Crystal	Symmetry	System	Functional	Remark	Result
Ba2InBi2F	P4_2/mcm, #132	-	r2SCAN+rVV10	with spin-orbit coupling	ΔE vs. competing phases 32 meV atom⁻¹
Fe4GaPb	Amm2, #38	-	DFT-r2SCAN	-	atomic volume 16.3 Å^3/atom
Mg4Ti15ReN20	P4/m, #83	-	DFT-r2SCAN	-	atomic volume 9.5 Å^3/atom
HfSiO4	I4_1/amd, #141	Au_i center	the study of a defect (r2SCAN, against HSE06's band edges)	-	defect formation energy at mid-gap under the most favorable growth conditions 7.28 eV; gold interstitial defect formation energy relative to the pure element, with the Fermi level at midgap 7.28 eV
YBi2ScO8	C2/c, #15	-	r2SCAN+rVV10	-	calculated energy band gap 1.40 eV
CsPt8Si8	P422, #89	-	DFT-r2SCAN	-	shear modulus 57 GPa; modulus of elasticity in tension 150 GPa
Hf5Pt2In4	Pnma	-	DFT-r2SCAN	-	shear modulus 59 GPa; modulus of elasticity in tension 154 GPa
Ti2V2GaAlC2	P-6m2, #187	-	DFT-r2SCAN	-	enthalpy of formation -0.71 eV atom⁻¹